{"compound": "CsCl-type cesium bromide", "method": "DFT (r2SCAN)", "remark": "doubtful", "hole mass (harmonic mean over directions) [m_e]": 1.336}
{"compound": "YMn2O4", "space_group": "I41/a", "method": "PBE+U", "remark": "not the ground state", "net magnetic moment [μB per atom]": 1.00}
{"compound": "Ho3MnSe6", "space_group": "Cmc21", "method": "DFT (PBE)", "volume [Å³ per atom]": 25.8}
{"compound": "Sn3STe2", "space_group": "P-3m1", "system": "P-3m1 configuration, 33% heteroatomic pairs", "method": "PET-OMAD-S (machine-learned potential)", "volume [Å³ per atom]": 28.3}
{"compound": "GeHfO4", "space_group": "Cmmm", "method": "DFT (PBE)", "density [g/cm³]": 7.743, "mean distance to the nearest neighbour [Å]": 1.959, "lattice constant a [Å]": 6.564, "lattice constant b [Å]": 6.700, "lattice constant c [Å]": 3.074, "mean distance from the Hf site to its 6 nearest neighbours [Å]": 2.074}
{"compound": "ordered Co2Ge0.5Si0.5", "space_group": "P-6m2", "system": "under an applied pressure of 2.5 GPa", "method": "DFT (PBEsol)", "lattice constant a [Å]": 3.886, "lattice constant c [Å]": 4.863, "density [g/cm³]": 8.784, "mean distance to the nearest neighbour [Å]": 2.292, "mean distance from the Co site to its first shell of neighbours [Å]": 2.483}
{"compound": "GaAl2P3", "space_group": "I-4m2", "system": "(100) biaxial strain, ε = -1%", "method": "GW (G0W0@PBEsol)", "calculated band gap [eV]": 2.12}
{"compound": "Sr2SbCl", "space_group": "P3m1", "method": "DFT (PBEsol)", "lowest optical phonon at the zone centre (negative if imaginary) [cm⁻¹]": 76.29}